Computed values

- N_O defect in a-In-Ga-Zn-O with a cation ratio of In:Ga:Zn = 5:1:3, at an O site originally bonded to Ga at 1.85 Å, Zn at 1.94 Å, Zn at 1.95 Å: HSE (remark: a learned potential made the glass; not checked against measurements, and a related check on crystals missed; one site in one model) ΔE for filling V_O with ½N2 (q = 0 → -1, E_F = E_CBM, negative if favorable) -0.37 eV, ΔE for filling V_O with ½N2 (q = +2 → -1, E_F = E_CBM, negative if favorable) -0.12 eV
- substitutional chlorine impurity (Cl_O) in an amorphous oxide of In and Ga in the atomic ratio 1:5, at an O site originally bonded to Ga at 1.87 Å, Ga at 1.89 Å, In at 2.13 Å: r²SCAN (remark: a learned potential made the glass; not checked against measurements; one site in one model; includes a lasting rearrangement of the glass) ΔE for filling V_O with ½Cl2 (q = 0 → +1, E_F = E_CBM, negative if favorable) -2.32 eV
- Cl on O's site in amorphous In-Ga-Zn oxide (In:Ga:Zn = 1:3:6), at an O site originally bonded to Ga at 1.82 Å, Zn at 1.87 Å, Zn at 1.94 Å: HSE06 (relaxed in HSE06) (remark: a learned potential made the glass; not checked against measurements; one site in one model) ΔE for filling V_O with ½Cl2 (q = 0 → +1, E_F = E_CBM, negative if favorable) -0.77 eV, ΔE for filling V_O with ½Cl2 (q = +2 → +1, E_F = E_CBM, negative if favorable) -2.04 eV
- substitutional fluorine impurity (F_O) in an amorphous oxide of In and Zn in the atomic ratio 1:3, at an O site originally bonded to Zn at 1.95 Å, Zn at 2.00 Å, Zn at 2.03 Å, In at 2.05 Å: HISS (remark: a learned potential made the glass; not checked against measurements; one site in one model) ΔE for filling V_O with ½F2 (q = 0 → +1, E_F = E_CBM, negative if favorable) -3.98 eV, ΔE for filling V_O with ½F2 (q = +2 → +1, E_F = E_CBM, negative if favorable) -4.90 eV
- single N-for-O substitution in amorphous-phase InGaZnO4, at an O site originally bonded to Ga at 1.90 Å, Zn at 2.13 Å, In at 2.18 Å, In at 2.25 Å: DD-PBE0 (remark: a learned potential made the glass; not checked against measurements, and a related check on crystals missed; one site in one model) ΔE for filling V_O with ½N2 (q = 0 → -1, E_F = E_CBM, negative if favorable) -0.39 eV, ΔE for filling V_O with ½N2 (q = +2 → -1, E_F = E_CBM, negative if favorable) -1.27 eV
- F_O defect in a-In-Ga-Zn-O with a cation ratio of In:Ga:Zn = 1:2:1, at an O site originally bonded to Ga at 1.82 Å, Ga at 1.85 Å, Ga at 2.09 Å: HISS (remark: a learned potential made the glass; not checked against measurements; one site in one model) ΔE for filling V_O with ½F2 (q = 0 → +1, E_F = E_CBM, negative if favorable) -3.87 eV, ΔE for filling V_O with ½F2 (q = +2 → +1, E_F = E_CBM, negative if favorable) -5.75 eV
- Cl_O defect in a-In-Ga-Zn-O with a cation ratio of In:Ga:Zn = 2:1:1, at an O site originally bonded to Ga at 1.83 Å, Ga at 1.84 Å, Zn at 2.03 Å: HSE06 (relaxed in HSE06) (remark: a learned potential made the glass; not checked against measurements; one site in one model) ΔE for filling V_O with ½Cl2 (q = 0 → +1, E_F = E_CBM, negative if favorable) -1.46 eV, ΔE for filling V_O with ½Cl2 (q = +2 → +1, E_F = E_CBM, negative if favorable) -0.72 eV
- substitutional fluorine impurity (F_O) in an amorphous oxide of In and Ga in the atomic ratio 1:1, at an O site originally bonded to Ga at 1.85 Å, Ga at 1.88 Å, Ga at 2.04 Å: HSE06 (relaxed in HSE06) (remark: a learned potential made the glass; not checked against measurements; one site in one model; includes a lasting rearrangement of the glass) ΔE for filling V_O with ½F2 (q = 0 → +1, E_F = E_CBM, negative if favorable) -4.70 eV, ΔE for filling V_O with ½F2 (q = +2 → +1, E_F = E_CBM, negative if favorable) -4.53 eV
- F_O defect in a-In-Ga-Zn-O with a cation ratio of In:Ga:Zn = 1:3:2, at an O site originally bonded to Ga at 1.89 Å, Zn at 1.99 Å, Zn at 1.99 Å, Zn at 2.00 Å: DD-PBE0 (remark: a learned potential made the glass; not checked against measurements; one site in one model) ΔE for filling V_O with ½F2 (q = 0 → +1, E_F = E_CBM, negative if favorable) -4.02 eV, ΔE for filling V_O with ½F2 (q = +2 → +1, E_F = E_CBM, negative if favorable) -4.56 eV
- substitutional nitrogen impurity (N_O) in an amorphous oxide of In and Ga in the atomic ratio 1:2, at an O site originally bonded to Ga at 1.88 Å, Ga at 1.94 Å, Ga at 2.03 Å, Ga at 2.07 Å: DD-PBE0 (remark: a learned potential made the glass; not checked against measurements, and a related check on crystals missed; one site in one model) ΔE for filling V_O with ½N2 (q = 0 → -1, E_F = E_CBM, negative if favorable) -0.18 eV, ΔE for filling V_O with ½N2 (q = +2 → -1, E_F = E_CBM, negative if favorable) -1.31 eV
- single N-for-O substitution in amorphous-phase Ga2O3, at an O site originally bonded to Ga at 1.82 Å, Ga at 1.84 Å, Ga at 1.89 Å: HISS (remark: a learned potential made the glass; not checked against measurements, and a related check on crystals missed; one site in one model) ΔE for filling V_O with ½N2 (q = 0 → -1, E_F = E_CBM, negative if favorable) -1.61 eV, ΔE for filling V_O with ½N2 (q = +2 → -1, E_F = E_CBM, negative if favorable) -3.51 eV
- substitutional chlorine impurity (Cl_O) in an amorphous oxide of In and Zn in the atomic ratio 2:1, at an O site originally bonded to In at 2.07 Å, In at 2.15 Å, In at 2.23 Å, In at 2.52 Å: HSE (remark: a learned potential made the glass; not checked against measurements; one site in one model; includes a lasting rearrangement of the glass) ΔE for filling V_O with ½Cl2 (q = 0 → +1, E_F = E_CBM, negative if favorable) -1.76 eV, ΔE for filling V_O with ½Cl2 (q = +2 → +1, E_F = E_CBM, negative if favorable) -2.02 eV
- F_O defect in a-In-Ga-Zn-O with a cation ratio of In:Ga:Zn = 4:2:3, at an O site originally bonded to Ga at 1.88 Å, Zn at 2.05 Å, Zn at 2.06 Å, In at 2.41 Å: HSE (remark: a learned potential made the glass; not checked against measurements; one site in one model) ΔE for filling V_O with ½F2 (q = 0 → +1, E_F = E_CBM, negative if favorable) -4.38 eV, ΔE for filling V_O with ½F2 (q = +2 → +1, E_F = E_CBM, negative if favorable) -4.82 eV
- N on O's site in amorphous Ga-Zn oxide (Ga:Zn = 1:2), at an O site originally bonded to Ga at 1.89 Å, Zn at 1.96 Å, Zn at 2.01 Å, Zn at 2.02 Å: HISS (remark: a learned potential made the glass; not checked against measurements, and a related check on crystals missed; one site in one model) ΔE for filling V_O with ½N2 (q = 0 → -1, E_F = E_CBM, negative if favorable) -0.42 eV, ΔE for filling V_O with ½N2 (q = +2 → -1, E_F = E_CBM, negative if favorable) -1.60 eV
- Cl on O's site in amorphous In-Ga-Zn oxide (In:Ga:Zn = 1:1:4), at an O site originally bonded to Ga at 1.85 Å, Ga at 1.85 Å, Zn at 1.92 Å: HSE06 (relaxed in HSE06) (remark: a learned potential made the glass; not checked against measurements; one site in one model) ΔE for filling V_O with ½Cl2 (q = 0 → +1, E_F = E_CBM, negative if favorable) -1.63 eV, ΔE for filling V_O with ½Cl2 (q = +2 → +1, E_F = E_CBM, negative if favorable) -1.96 eV
- substitutional fluorine impurity (F_O) in an amorphous oxide of In and Zn in the atomic ratio 1:1, at an O site originally bonded to Zn at 1.97 Å, In at 2.17 Å, In at 2.17 Å, In at 2.22 Å: r²SCAN (remark: a learned potential made the glass; not checked against measurements; one site in one model) ΔE for filling V_O with ½F2 (q = 0 → +1, E_F = E_CBM, negative if favorable) -5.30 eV, ΔE for filling V_O with ½F2 (q = +2 → +1, E_F = E_CBM, negative if favorable) -4.47 eV